Simulation summary

We ran transition-state theory on RPBE with r²SCAN+rVV10's prefactor on Al/Ag(110) (single adatom) (remark: the same calculation in r2SCAN+rVV10 missed its lab check on barriers) and found that its jump rate per path in the next-easiest direction after the easiest at 25 °C is 0.048 s⁻¹, its jump rate per path in the next-easiest direction after the easiest at 100 °C is 30 s⁻¹, its jump rate per path in the next-easiest direction after the easiest at 250 °C is 47000 s⁻¹ and its jump rate per path in the next-easiest direction after the easiest at 400 °C is 2.8e+06 s⁻¹.
When an isolated Au adatom on siloxane-terminated α-quartz SiO₂(0001) is calculated with transition-state theory on r²SCAN+rVV10 (remark: this method missed its lab check on barriers; the prefactor is assumed, and may be tenfold off; only a scale, as the barrier is under 3 kT), the jump rate per path in the next-easiest direction after the easiest at 100 °C is 1.1e+12 s⁻¹.
When a lone Mg ad-atom directly on AlN(101̄0), with no layer in between is calculated with transition-state theory on PBEsol with r²SCAN+rVV10's prefactor (remark: the same calculation in r2SCAN+rVV10 missed its lab check on barriers), the jump rate per path in the next-easiest direction after the easiest at 25 °C is 0.087 s⁻¹, the jump rate per path in the next-easiest direction after the easiest at 100 °C is 73 s⁻¹, the jump rate per path in the next-easiest direction after the easiest at 250 °C is 160000 s⁻¹ and the jump rate per path in the next-easiest direction after the easiest at 400 °C is 1.2e+07 s⁻¹.
When an individual Sb adatom on the (2×1) reconstruction of Si(100) with all dimer atoms singly Cl-terminated is calculated with transition-state theory on r²SCAN+rVV10 (remark: this method missed its lab check on barriers; the adatom is metastable, as it's lower once it enters or rearranges the surface; the prefactor is assumed, and may be tenfold off; only a scale, as the barrier is under 3 kT), the jump rate per path in the next-easiest direction after the easiest at 25 °C is 1e+11 s⁻¹, the jump rate per path in the next-easiest direction after the easiest at 100 °C is 1.4e+11 s⁻¹, the jump rate per path in the next-easiest direction after the easiest at 250 °C is 2.1e+11 s⁻¹ and the jump rate per path in the next-easiest direction after the easiest at 400 °C is 2.6e+11 s⁻¹.